Compound & System & Theory & Remark & out-of-plane IR intensity per cell [km/mol] \\
\hline
amorphous InGaZnO4 with 6.9 OH per nm² & band of the bend of OH bonded to two Zn (the lower in wavenumber of 2 such; one mode per cell) at the reacting site after the step O-H* + O-ZnEt* → (O)2Zn* + C2H6 (earlier: ZnEt2 binds at O-H and loses Et as C2H6), 1.2 nm² cell & r2SCAN+rVV10 & not checked against measurements; one small patch, and a learned potential made the glass; the product may have lower forms; less sure, as it couples to atoms that were held & 1.7 \\
Ge(100)-(2×1), with one H on each dimer atom & band of the rock of CH3 bonded to C (mixed with the rock of CH2 bonded to C and N; the 2nd highest in wavenumber of 3 such; one mode per cell) at the reacting site after the step Ge-H* + Hf(NEtMe)4 → Ge-Hf(NEtMe)3* + HNEtMe, 1.3 nm² cell & DFT (PBEsol) & not checked against measurements; the product may have lower forms & 0.1 \\
α-cristobalite SiO2(101) with 4.9 single silanols per nm² & band of the bend of CH bonded to two C and Hf (mixed with the Si-O stretch of OH bonded to Si; the 5th highest in wavenumber of 6 such; 5 modes per cell) at the reacting site after the step O-H* + HfCp2Cl2 → O-Hf(C5H5)2Cl* + HCl, 1.6 nm² cell & rev-vdW-DF2 & not checked against measurements; the product may have lower forms & 150 \\
hydroxylated monoclinic HfO2(-111), with 2.3 terminal OH and 2.3 bridging OH per nm² & band of the bend of OH bonded to two Hf (the 4th highest in wavenumber of 7 such; one mode per cell) at the reacting site before the step O-H* + O-Hf(OH)3* → (O)2Hf(OH)2* + H2O (earlier: HfCl4 binds at O-H and loses Cl as HCl, then H2O replaces the grafted group's Cl with OH, releasing HCl (three times)), 1.3 nm² cell & rev-vdW-DF2 & not checked against measurements & 58 \\